Computed values

triclinic Zn11CdS2Se10 in P1, mid pair
functional: DFT (r2SCAN)
remark: doubtful: the reference from which the result counts may be unsound
defect pairing energy (negative when pairing is favourable): -0.110 eV